Computed values

According to HISS, the (100) surface plane of Mg2HfGa5 [#139] (d_slab = 10.0 Å) has an E_vac − E_F of 4.00 eV.
At the r2SCAN meta-GGA level, a (010)-oriented slab of Au4AgSn (approximately 13 Å thick, indexed in the ordered unit cell, with In on the outermost Au sites) shows an E_vac − E_F of 3.81 eV.